Computed values

When V$_3$NbRu$_2$ [P4/mmm, #123] is calculated with GGA-PBEsol, the frequency of the lowest Γ-point optical mode (negative values denote imaginary frequencies) is 80.58 1/cm, the ρ$_{ph}$(300 K) in the ab plane is 40.36 μΩ cm, the phonon contribution to the c-axis resistivity at 300 K is 56.30 μΩ cm, the electron-phonon coupling constant λ is 0.919 and the average distance an electron travels between collisions at 300 K is 3.101 nm. We ran GGA-PBEsol on 15R-SiC (+0.8% uniaxial strain parallel to [11-20]) and found that its frequency of the lowest Γ-point optical mode (negative values denote imaginary frequencies) is 160.7 1/cm. We ran GGA-PBEsol on NiTe [R3m, #160] (lattice parameters set to PdTe values) and found that its frequency of the lowest Γ-point optical mode (negative values denote imaginary frequencies) is 68.79 1/cm. We ran LDA on CoPdP [P4/nmm, #129] and found that its frequency of the lowest Γ-point optical mode (negative values denote imaginary frequencies) is 87.28 1/cm.